K2Ba2GaGe2 in C2/m, No. 12 by r2SCAN => states at Fermi level 0.724 per eV per atom
Mo3N4 in Pbcn, No. 60 by r2SCAN => states at Fermi level 0.01 per eV per atom
ScSn2Bi3 in P3m1 by r²SCAN+rVV10 => states at Fermi level 0.17 per eV per atom
Ti4Ru3Cu3 in P21/m, No. 11 by r2SCAN => states at Fermi level 0.30 per eV per atom
Y2Rh3AuCd2 in P-4m2, No. 115 by r²SCAN+rVV10 => states at Fermi level 0.318 per eV per atom
Zn2N in R-3m by r2SCAN => states at Fermi level 0.062 per eV per atom
Co2PdZn2 in I4/mmm, No. 139 by r2SCAN => states at Fermi level 0.486 per eV per atom
TiNbNi2 in Pm, No. 6, no spin by r2SCAN => states at Fermi level 0.851 per eV per atom